Relaxed structures from a DFT study of Al in place of Hf paired with a vacancy of O at the head-to-tail 90° domain wall on (011) in polar orthorhombic (Pca21) HfO2

They can include metastable forms and reference structures, such as a clean host or a free molecule. Learned potentials proposed many of the starting structures, and made any amorphous part.

The defect with the wall at one place (AlHf87O175, charge +1), relaxed in r2SCAN+rVV10:
263
Lattice="7.1141 5.2312 0 0 10.4624 0 3.5564 -0.0795 39.3342" pbc="T T T"
O 1.456 3.372 0.279
O 1.456 8.603 0.278
O 4.88 3.724 0.752
O 1.608 6.058 0.802
O 4.879 8.955 0.751
O 1.608 11.288 0.802
Hf 6.697 7.947 0.857
Hf 6.698 13.178 0.856
Hf 3.178 2.464 0.95
O 5.051 6.361 0.993
Hf 3.178 7.696 0.951
O 5.051 11.592 0.992
O 6.796 9.679 2.118
O 6.796 14.91 2.118
O 2.963 4.053 2.49
O 2.963 9.285 2.49
Hf 4.848 5.034 2.613
O 7.166 7.091 2.611
Hf 4.848 10.265 2.613
O 7.166 12.322 2.611
Hf 1.341 5.393 2.766
O 3.2 6.651 2.76
Hf 1.341 10.624 2.765
O 3.2 11.882 2.76
O 4.965 8.535 3.86
O 4.965 13.766 3.86
O 1.156 3.798 4.334
O 5.434 5.914 4.346
O 1.156 9.029 4.334
O 5.434 11.146 4.346
Hf 3.009 2.765 4.405
Hf 3.009 7.997 4.406
O 1.427 1.198 4.613
O 1.427 6.429 4.613
Hf 6.66 7.666 4.555
Hf 6.66 12.897 4.555
O 3.181 4.506 5.627
O 3.181 9.737 5.628
O 3.667 7.133 6.118
O 6.464 9.234 6.123
O 3.667 12.364 6.118
O 6.464 14.465 6.123
Hf 1.207 5.044 6.194
Hf 1.207 10.275 6.194
Hf 4.87 5.38 6.318
Hf 4.87 10.611 6.319
O 6.737 6.609 6.4
O 6.737 11.841 6.4
O 1.385 3.302 7.42
O 1.385 8.533 7.42
O 4.674 3.809 7.901
O 1.884 5.906 7.902
O 4.674 9.04 7.901
O 1.884 11.137 7.902
Hf 6.521 7.99 7.98
Hf 6.521 13.221 7.98
Hf 3.08 2.434 8.101
Hf 3.08 7.666 8.101
O 4.941 6.429 8.181
O 4.942 11.66 8.181
O 6.705 4.481 9.249
O 6.705 9.712 9.249
O 2.894 3.999 9.685
O 7.2 7.111 9.682
O 2.895 9.23 9.686
O 7.2 12.342 9.681
Hf 4.723 5.053 9.758
Hf 4.723 10.285 9.759
Hf 1.3 5.362 9.884
Hf 1.3 10.593 9.884
O 3.134 6.621 9.959
O 3.134 11.852 9.958
O 4.893 3.336 11.039
O 4.893 8.567 11.039
O 1.182 3.771 11.476
O 5.32 5.965 11.461
O 1.183 9.002 11.476
O 5.321 11.195 11.461
Hf 2.962 2.71 11.57
Hf 6.623 7.702 11.644
Hf 2.963 7.941 11.572
Hf 6.623 12.933 11.643
O 1.359 1.145 11.751
O 1.359 6.376 11.751
O 6.49 4.071 13.133
O 3.151 4.361 13.053
O 6.49 9.3 13.136
O 3.151 9.593 13.053
O 3.517 1.778 13.298
O 3.515 7.009 13.3
Hf 4.881 5.347 13.445
Hf 8.263 10.277 13.358
Hf 4.881 10.576 13.449
Hf 8.263 15.509 13.36
O 6.601 6.691 13.455
O 6.599 11.922 13.454
O 1.362 3.34 14.653
O 1.362 8.572 14.652
O 5.043 3.665 15.12
O 8.349 6.025 15.144
O 5.04 8.899 15.123
O 8.342 11.254 15.142
Hf 3.227 2.659 15.183
Hf 3.227 7.894 15.187
O 4.876 6.302 15.32
Hf 6.749 7.664 15.267
O 4.875 11.531 15.322
Hf 6.752 12.889 15.266
O 3.131 4.391 16.483
O 3.129 9.622 16.496
O 6.956 4.016 16.848
O 6.954 9.255 16.848
Hf 5.077 4.987 16.926
Hf 5.072 10.226 16.946
O 2.776 1.81 16.959
O 2.763 7.049 16.957
Hf 8.581 5.35 17.093
O 6.722 6.625 17.089
Hf 8.587 10.583 17.089
O 6.717 11.854 17.089
O 4.957 3.282 18.247
O 4.96 8.514 18.245
O 4.488 5.89 18.665
Hf 6.917 7.958 18.732
O 8.758 8.986 18.691
O 4.497 11.111 18.7
Hf 6.907 13.172 18.736
O 8.749 14.212 18.7
Hf 3.255 2.388 18.884
Hf 3.25 7.643 18.89
O 8.48 11.605 18.949
O 8.485 6.37 18.952
O 6.741 4.439 20.008
O 6.739 9.685 20.027
O 6.269 7.085 20.448
O 3.44 3.961 20.477
O 3.433 9.184 20.492
Hf 8.711 10.236 20.534
O 6.263 12.295 20.469
Hf 8.702 15.453 20.547
Hf 5.037 5.345 20.571
Hf 5.023 10.54 20.649
O 3.152 1.332 20.737
O 3.165 6.583 20.724
O 8.499 8.482 21.762
O 8.533 13.709 21.807
O 5.237 3.741 22.244
Hf 3.343 2.699 22.306
O 7.996 5.863 22.278
O 5.197 8.946 22.277
O 8.13 11.132 22.296
O 4.962 6.353 22.433
Hf 6.803 7.609 22.432
Hf 3.363 7.896 22.385
Hf 6.834 12.803 22.419
O 4.953 11.575 22.511
O 3.183 4.456 23.527
O 3.165 9.672 23.55
Hf 5.197 4.926 23.908
O 2.692 1.851 24.018
O 7.034 3.916 24.004
O 7.001 9.176 24.042
Hf 5.146 10.2 24.111
Hf 8.601 5.327 24.232
O 2.959 6.998 24.258
Hf 8.617 10.606 24.276
O 6.724 11.818 24.284
O 6.605 6.514 24.358
O 4.921 3.508 25.397
O 4.895 8.468 25.409
O 8.814 9.029 25.787
O 4.503 11.184 25.769
O 8.87 14.205 25.794
Al 3.246 7.88 25.943
Hf 6.91 7.975 25.892
Hf 6.983 13.197 25.889
Hf 3.273 2.421 25.993
O 8.532 6.412 26.048
O 8.403 11.632 26.097
O 6.767 4.516 27.034
O 6.758 9.704 27.101
O 3.482 6.653 27.375
O 3.49 4.037 27.587
Hf 8.742 5.047 27.642
O 6.289 7.046 27.561
O 3.458 9.281 27.575
Hf 8.747 10.278 27.598
O 6.226 12.366 27.576
O 3.201 1.403 27.832
Hf 5.053 10.592 27.765
Hf 5.109 5.321 27.883
O 8.549 8.501 28.828
O 8.543 13.705 28.772
O 5.294 3.799 29.349
O 8.033 5.866 29.343
Hf 3.401 7.973 29.332
O 5.268 8.995 29.316
O 8.182 11.168 29.307
Hf 3.409 2.748 29.436
Hf 6.868 7.647 29.543
Hf 6.867 12.857 29.548
O 4.935 6.397 29.62
O 5.001 11.632 29.619
O 3.239 4.483 30.625
O 3.216 9.694 30.564
O 7.072 3.955 31.108
O 9.833 7.094 31.105
O 7.072 9.209 31.088
O 9.848 12.355 31.09
Hf 5.211 5.014 31.235
Hf 5.199 10.232 31.192
Hf 8.651 5.341 31.325
Hf 8.667 10.598 31.327
O 6.777 6.578 31.388
O 6.802 11.796 31.378
O 5.018 3.256 32.385
O 5.022 8.496 32.392
O 4.505 5.878 32.898
O 8.846 9.018 32.879
O 4.504 11.103 32.876
O 8.846 14.25 32.88
Hf 6.997 7.966 32.981
Hf 6.999 13.186 32.98
Hf 3.316 2.405 33.11
Hf 3.321 7.645 33.095
O 8.573 6.406 33.172
O 8.582 11.641 33.172
O 6.797 4.46 34.203
O 6.804 9.695 34.212
O 3.505 3.969 34.66
O 6.306 7.083 34.663
O 3.499 9.203 34.66
O 6.299 12.313 34.661
Hf 8.78 5.026 34.762
Hf 8.787 10.257 34.763
O 3.266 1.356 34.947
Hf 5.093 5.334 34.898
O 3.266 6.589 34.949
Hf 5.091 10.56 34.887
O 8.61 8.527 35.997
O 8.605 13.758 35.994
O 5.203 3.74 36.449
O 8.181 5.938 36.446
O 5.202 8.97 36.446
O 8.182 11.169 36.446
Hf 3.421 2.68 36.576
Hf 6.879 7.676 36.646
Hf 3.418 7.913 36.573
Hf 6.877 12.904 36.645
O 5.035 6.353 36.746
O 5.033 11.581 36.741
O 10.341 9.576 38.007
O 10.34 14.807 38.007
O 7.009 4.058 38.084
O 7.008 9.29 38.082
O 9.976 6.982 38.293
O 9.974 12.214 38.292
Hf 5.233 5.012 38.359
O 6.907 6.67 38.449
Hf 5.231 10.243 38.356
O 6.905 11.9 38.448
Hf 8.611 5.319 38.461
Hf 8.611 10.551 38.46

The defect with the wall at one place (AlHf87O175, charge +1), relaxed in r2SCAN+rVV10:
263
Lattice="7.1141 5.2312 0 0 10.4624 0 3.5564 -0.0795 39.3342" pbc="T T T"
O 1.434 3.381 0.325
O 1.433 8.613 0.33
O 4.859 3.723 0.797
O 1.582 6.063 0.824
O 4.867 8.954 0.795
O 1.579 11.295 0.823
Hf 3.156 2.471 0.948
Hf 6.679 7.947 0.863
Hf 6.675 13.18 0.859
O 5.035 6.357 1.002
Hf 3.16 7.709 0.951
O 5.033 11.587 1.004
O 6.782 9.678 2.163
O 6.778 14.912 2.159
O 2.946 4.062 2.528
O 2.957 9.301 2.522
Hf 4.829 5.04 2.61
O 7.155 7.104 2.634
Hf 4.837 10.276 2.623
O 7.144 12.33 2.629
Hf 1.327 5.405 2.773
O 3.193 6.67 2.773
Hf 1.328 10.63 2.77
O 3.193 11.9 2.773
O 4.96 8.559 3.909
O 4.953 13.789 3.905
Hf 2.999 2.773 4.407
O 1.152 3.813 4.384
O 5.423 5.941 4.351
Hf 3.005 8.006 4.421
O 1.157 9.034 4.365
O 5.428 11.161 4.372
O 1.426 1.201 4.63
O 1.427 6.429 4.63
Hf 6.663 7.69 4.562
Hf 6.656 12.907 4.557
O 3.173 4.516 5.659
O 3.179 9.754 5.657
O 3.651 7.158 6.147
O 3.67 12.372 6.133
O 6.466 14.476 6.138
Hf 1.219 5.059 6.223
O 6.467 9.25 6.176
Hf 1.204 10.276 6.202
Hf 4.865 5.418 6.267
Hf 4.872 10.617 6.319
O 6.746 6.631 6.416
O 6.767 11.848 6.416
O 1.377 3.294 7.453
O 1.42 8.533 7.452
O 4.649 3.815 7.888
O 1.896 11.117 7.931
O 1.953 5.921 7.971
Hf 6.52 8.002 8.004
O 4.671 9.051 7.954
Hf 6.554 13.231 7.973
Hf 3.066 2.389 8.089
O 4.926 6.451 8.149
Hf 3.098 7.675 8.189
O 4.962 11.65 8.196
O 6.703 4.54 9.121
O 6.753 9.707 9.292
Hf 4.69 4.975 9.572
O 2.882 3.958 9.653
O 7.211 12.375 9.679
O 7.08 7.026 9.765
Hf 4.736 10.27 9.78
Hf 1.334 5.443 9.927
O 2.915 9.141 9.851
Hf 1.319 10.58 9.925
O 3.176 11.838 9.963
O 3.306 6.585 10.162
O 5.029 8.459 11
O 4.999 3.549 11.052
O 7.992 14.441 11.41
O 1.208 3.868 11.47
Al 3.353 8.017 11.541
O 5.365 11.218 11.456
Hf 3.033 2.784 11.554
O 1.28 6.431 11.743
Hf 6.805 7.833 11.658
Hf 6.679 12.906 11.695
O 1.443 1.274 11.769
O 3.148 9.62 12.64
O 3.164 4.508 12.774
O 3.669 7.082 13.11
O 6.456 9.295 13.214
Hf 8.297 15.436 13.246
O 3.65 1.885 13.253
O 6.381 4.009 13.314
O 6.498 6.57 13.251
Hf 8.301 10.348 13.326
Hf 4.81 10.602 13.422
Hf 4.784 5.331 13.608
O 6.674 11.851 13.551
O 1.334 3.25 14.442
O 1.34 8.498 14.499
O 1.779 0.677 14.97
O 1.909 5.888 15.02
O 4.641 9.031 14.968
O 4.58 3.806 15.063
Hf 6.507 8 15.067
Hf 6.454 13.217 15.123
Hf 3.006 2.396 15.235
Hf 3.049 7.673 15.164
O 4.919 6.437 15.321
O 4.872 11.648 15.298
O 6.688 9.728 16.244
O 6.647 4.51 16.305
O 2.837 9.218 16.749
O 2.809 3.969 16.799
O 7.182 7.137 16.768
O 7.174 12.344 16.791
Hf 4.67 5.032 16.928
Hf 4.696 10.26 16.872
Hf 8.353 5.363 16.993
Hf 8.371 10.607 17.017
O 3.092 1.35 17.071
O 3.108 6.604 17.063
O 4.873 3.276 18.075
O 4.888 8.513 18.055
O 8.173 14.265 18.549
O 5.389 5.902 18.581
O 8.157 9.043 18.565
O 5.392 11.124 18.558
Hf 2.889 2.742 18.665
Hf 2.908 7.982 18.651
O 8.422 6.425 18.847
Hf 6.579 7.662 18.789
Hf 6.58 12.89 18.791
O 8.441 11.66 18.861
O 3.098 4.484 19.885
O 3.099 9.717 19.882
O 3.593 1.871 20.345
O 6.398 3.993 20.335
O 3.599 7.109 20.341
O 6.394 9.222 20.342
Hf 8.231 5.047 20.441
Hf 8.229 10.278 20.447
Hf 4.805 5.356 20.579
O 6.634 6.609 20.635
Hf 4.805 10.585 20.57
O 6.63 11.84 20.628
O 8.406 8.548 21.674
O 8.405 13.78 21.673
O 4.697 3.763 22.126
O 8.835 5.958 22.125
O 4.695 8.996 22.128
O 8.832 11.193 22.127
Hf 3.022 2.466 22.327
Hf 3.021 7.7 22.326
Hf 6.477 7.937 22.257
Hf 6.479 13.167 22.257
O 4.863 6.378 22.427
O 4.866 11.607 22.423
O 6.673 4.372 23.685
O 6.674 9.603 23.686
O 2.891 4.085 23.76
O 2.891 9.316 23.763
Hf 4.667 5.038 24.041
O 7.04 7.008 23.974
Hf 4.667 10.27 24.039
O 7.039 12.24 23.974
O 2.993 1.464 24.129
Hf 8.403 5.346 24.143
O 2.992 6.696 24.129
Hf 8.404 10.577 24.145
O 4.889 3.319 25.291
O 4.889 8.55 25.291
O 4.735 6.006 25.817
O 8.58 8.906 25.764
O 4.735 11.237 25.817
O 8.579 14.137 25.765
Hf 6.762 7.898 25.872
Hf 6.761 13.129 25.873
Hf 3.167 2.413 25.967
O 8.409 6.312 26.008
Hf 3.167 7.645 25.966
O 8.408 11.543 26.009
O 6.663 4.4 27.13
O 6.664 9.631 27.13
O 3.383 4.005 27.503
O 3.383 9.236 27.502
Hf 8.612 4.986 27.63
O 6.293 7.043 27.625
Hf 8.612 10.217 27.63
O 6.293 12.274 27.626
O 3.146 1.371 27.776
Hf 5.005 5.345 27.782
O 3.146 6.602 27.776
Hf 5.005 10.576 27.782
O 8.496 8.487 28.873
O 8.495 13.719 28.873
O 5.191 3.753 29.348
O 5.191 8.984 29.348
Hf 3.338 2.72 29.421
O 8.025 5.868 29.36
Hf 3.338 7.951 29.42
O 8.025 11.099 29.36
O 4.92 6.385 29.628
Hf 6.8 7.62 29.571
O 4.92 11.616 29.628
Hf 6.8 12.851 29.571
O 3.166 4.462 30.639
O 3.166 9.693 30.639
O 6.998 3.959 31.136
O 9.794 7.089 31.132
O 6.998 9.19 31.136
O 9.794 12.32 31.132
Hf 5.14 5 31.209
Hf 5.14 10.231 31.209
Hf 8.592 5.336 31.334
Hf 8.592 10.567 31.335
O 6.726 6.565 31.415
O 6.726 11.796 31.415
O 4.964 3.259 32.433
O 4.963 8.49 32.433
O 4.464 5.864 32.915
O 8.788 8.999 32.913
O 4.463 11.095 32.915
O 8.789 14.231 32.913
Hf 6.942 7.948 32.994
Hf 6.942 13.18 32.994
Hf 3.268 2.393 33.116
Hf 3.268 7.624 33.116
O 8.522 6.388 33.196
O 8.522 11.619 33.196
O 6.758 4.44 34.262
O 6.758 9.671 34.263
O 3.454 3.96 34.697
O 6.263 7.07 34.694
O 3.455 9.191 34.697
O 6.263 12.301 34.694
Hf 8.741 5.014 34.774
Hf 8.74 10.245 34.775
Hf 5.049 5.322 34.899
Hf 5.049 10.553 34.899
O 3.217 1.35 34.972
O 3.217 6.581 34.972
O 8.572 8.529 36.051
O 8.572 13.76 36.05
O 5.165 3.732 36.488
O 8.148 5.93 36.474
O 5.164 8.964 36.489
O 8.148 11.16 36.474
Hf 3.387 2.672 36.585
Hf 3.386 7.901 36.585
Hf 6.84 7.667 36.657
Hf 6.841 12.897 36.656
O 4.993 6.338 36.764
O 4.993 11.569 36.764
O 6.975 4.04 38.137
O 6.974 9.271 38.14
O 10.313 9.556 38.068
O 10.311 14.784 38.072
O 9.955 6.971 38.315
O 9.953 12.202 38.315
Hf 5.203 5.01 38.373
Hf 5.201 10.24 38.373
Hf 8.583 5.315 38.462
O 6.87 6.662 38.467
Hf 8.583 10.543 38.466
O 6.869 11.891 38.466

The defect with the wall at one place (AlHf87O175, charge +1), relaxed in r2SCAN+rVV10:
263
Lattice="7.1141 5.2312 0 0 10.4624 0 3.5564 -0.0795 39.3342" pbc="T T T"
O 1.418 3.383 0.292
O 1.417 8.614 0.292
O 4.845 3.726 0.762
O 1.565 6.065 0.8
Hf 6.66 7.95 0.847
O 4.845 8.958 0.762
O 1.565 11.297 0.8
Hf 6.66 13.181 0.847
Hf 3.141 2.474 0.936
Hf 3.141 7.705 0.936
O 5.014 6.36 0.985
O 5.014 11.592 0.984
O 6.76 9.681 2.129
O 6.76 14.912 2.13
O 2.931 4.066 2.499
O 2.931 9.297 2.498
Hf 4.815 5.044 2.607
O 7.124 7.096 2.611
Hf 4.814 10.275 2.606
O 7.125 12.328 2.611
Hf 1.306 5.401 2.755
O 3.168 6.667 2.754
Hf 1.307 10.633 2.755
O 3.168 11.898 2.754
O 4.931 8.55 3.873
O 4.932 13.781 3.875
O 1.127 3.806 4.343
O 1.127 9.037 4.343
O 5.397 11.158 4.349
Hf 2.977 2.775 4.399
O 5.397 5.926 4.35
Hf 2.977 8.006 4.398
Hf 6.628 7.676 4.547
Hf 6.629 12.908 4.547
O 1.399 1.204 4.61
O 1.4 6.434 4.611
O 3.151 4.513 5.642
O 3.151 9.746 5.639
O 3.635 7.143 6.124
O 6.434 9.245 6.132
O 3.634 12.375 6.124
O 6.436 14.478 6.132
Hf 1.177 5.053 6.19
Hf 1.179 10.286 6.192
Hf 4.842 5.391 6.313
Hf 4.841 10.625 6.309
O 6.713 6.624 6.4
O 6.713 11.856 6.399
O 1.361 3.311 7.427
O 1.362 8.543 7.424
O 4.644 3.822 7.918
O 1.858 5.916 7.911
O 4.64 9.052 7.915
O 1.859 11.148 7.913
Hf 6.495 8.005 7.975
Hf 6.498 13.238 7.977
Hf 3.056 2.442 8.098
Hf 3.054 7.668 8.094
O 4.92 6.438 8.183
O 4.92 11.671 8.181
O 6.688 4.514 9.22
O 6.685 9.749 9.211
O 2.857 4.01 9.704
O 7.178 7.141 9.696
O 2.855 9.236 9.705
Hf 4.699 10.288 9.741
O 7.189 12.379 9.695
Hf 4.704 5.058 9.758
Hf 1.268 5.389 9.879
Hf 1.27 10.622 9.884
O 3.133 6.625 9.97
O 3.131 11.859 9.971
O 4.893 3.327 11.02
O 4.893 8.564 11.022
O 1.076 3.818 11.48
O 5.384 5.928 11.478
Hf 2.917 7.988 11.545
O 1.088 9.057 11.497
O 5.38 11.169 11.456
Hf 2.915 2.766 11.556
Hf 6.594 7.671 11.658
Hf 6.602 12.927 11.66
O 1.347 1.195 11.756
O 1.342 6.43 11.757
O 3.105 4.491 12.849
O 3.1 9.7 12.868
O 3.569 1.893 13.272
O 6.431 4.017 13.266
O 3.593 7.105 13.261
O 6.417 9.241 13.265
Hf 8.24 10.283 13.331
Hf 4.829 5.345 13.444
Hf 4.814 10.612 13.38
Hf 8.255 15.536 13.36
O 6.671 6.616 13.523
O 6.633 11.871 13.509
O 1.335 3.326 14.59
O 8.394 13.815 14.63
O 1.746 0.772 15.117
O 4.769 3.71 15.086
O 1.604 6.017 15.065
Hf 6.543 7.91 15.124
O 4.738 8.967 15.073
Hf 3.013 7.675 15.199
Hf 6.52 13.119 15.157
Hf 3.058 2.443 15.289
O 4.874 6.323 15.315
O 4.831 11.571 15.263
O 2.888 4.102 16.604
O 2.877 9.299 16.597
O 6.694 9.522 16.633
O 6.698 4.278 16.788
O 7.022 6.979 16.844
Hf 4.661 10.185 16.763
Hf 4.684 5.001 16.939
O 6.833 12.119 16.937
O 3 6.7 17.017
Hf 8.398 10.567 17.045
Hf 8.426 5.381 17.112
O 3.185 1.385 17.331
O 4.783 3.268 18.274
O 4.833 8.787 18.304
O 4.791 6.094 18.662
Hf 6.776 7.91 18.737
O 8.664 8.846 18.654
Hf 6.755 13.247 18.709
O 8.63 14.19 18.652
Hf 3.171 7.662 18.845
Al 3.16 2.637 18.853
O 8.165 6.291 18.924
O 8.426 11.588 18.866
O 6.654 9.712 19.9
O 6.657 4.409 20.066
O 3.312 1.425 20.283
O 3.361 4.057 20.358
O 3.368 9.273 20.43
O 6.17 12.247 20.35
Hf 8.618 5.033 20.47
O 6.214 7.125 20.51
Hf 8.613 10.24 20.469
Hf 4.982 5.37 20.642
O 3.138 6.633 20.635
Hf 4.995 10.531 20.728
O 8.463 8.488 21.669
O 8.469 13.713 21.702
Hf 3.295 2.729 22.197
O 5.147 3.743 22.184
O 8.105 5.932 22.189
O 5.196 9.02 22.201
O 7.949 11.102 22.173
Hf 3.312 7.969 22.292
Hf 6.788 7.627 22.437
Hf 6.765 12.876 22.372
O 4.902 6.397 22.491
O 4.854 11.613 22.458
O 3.122 4.466 23.427
O 3.15 9.704 23.483
O 6.983 3.969 23.933
O 2.661 1.881 23.956
O 2.631 7.092 23.966
O 6.98 9.193 23.974
Hf 5.105 4.988 24.058
Hf 5.117 10.242 24.091
Hf 8.576 5.357 24.194
Hf 8.558 10.577 24.172
O 6.688 11.817 24.224
O 6.712 6.556 24.255
O 4.93 3.254 25.246
O 4.927 8.477 25.235
O 4.41 5.865 25.743
O 8.772 9.021 25.744
O 8.769 14.248 25.744
Hf 6.913 7.962 25.846
O 4.42 11.104 25.762
Hf 6.91 13.197 25.832
Hf 3.232 2.402 25.96
O 8.499 6.408 26.037
Hf 3.229 7.623 25.968
O 8.481 11.634 26.027
O 6.713 4.494 27.009
O 6.707 9.722 27.01
O 3.441 3.958 27.53
O 6.204 7.103 27.53
O 3.447 9.186 27.527
O 6.212 12.337 27.528
Hf 8.7 5.01 27.623
Hf 8.694 10.244 27.617
Hf 5.02 5.346 27.744
O 3.163 1.34 27.822
O 3.159 6.571 27.816
Hf 5.02 10.584 27.756
O 8.495 8.486 28.794
O 8.5 13.718 28.799
O 5.232 3.79 29.309
O 7.991 5.87 29.313
O 5.233 9.021 29.313
O 7.99 11.101 29.313
Hf 3.37 2.735 29.4
Hf 3.373 7.965 29.401
Hf 6.807 7.627 29.529
Hf 6.809 12.86 29.528
O 4.949 6.406 29.599
O 4.951 11.641 29.604
O 3.172 4.489 30.583
O 3.173 9.721 30.582
O 7.015 3.959 31.098
O 9.781 7.106 31.095
O 7.016 9.19 31.099
O 9.783 12.337 31.096
Hf 5.157 5.015 31.181
Hf 5.159 10.246 31.184
Hf 8.596 5.349 31.308
Hf 8.596 10.581 31.308
O 6.737 6.573 31.385
O 6.739 11.804 31.385
O 4.964 3.264 32.379
O 4.964 8.496 32.38
O 4.46 5.874 32.878
O 8.795 9.017 32.876
O 4.46 11.105 32.878
O 8.795 14.248 32.875
Hf 6.947 7.96 32.966
Hf 6.946 13.191 32.966
Hf 3.27 2.405 33.09
Hf 3.27 7.636 33.091
O 8.525 6.403 33.167
O 8.526 11.635 33.167
O 6.755 4.456 34.215
O 6.754 9.688 34.215
O 3.454 3.968 34.66
Hf 8.738 5.025 34.749
O 6.255 7.084 34.66
O 3.454 9.199 34.66
Hf 8.738 10.256 34.749
O 6.255 12.315 34.66
O 3.217 1.357 34.942
Hf 5.046 5.333 34.875
O 3.217 6.588 34.943
Hf 5.045 10.564 34.875
O 8.564 8.533 36.005
O 8.564 13.764 36.005
O 8.139 5.938 36.444
O 8.138 11.169 36.444
O 5.158 3.741 36.452
O 5.158 8.972 36.452
Hf 3.378 2.68 36.563
Hf 6.833 7.674 36.634
Hf 3.378 7.911 36.563
Hf 6.833 12.906 36.634
O 4.988 6.349 36.737
O 4.988 11.58 36.737
O 10.3 9.57 38.022
O 10.3 14.802 38.022
O 6.965 4.053 38.096
O 6.965 9.284 38.096
Hf 5.19 5.016 38.349
O 9.938 6.982 38.289
Hf 5.19 10.247 38.35
O 9.938 12.213 38.289
Hf 8.57 5.321 38.447
O 6.86 6.67 38.443
Hf 8.57 10.553 38.447
O 6.86 11.901 38.443
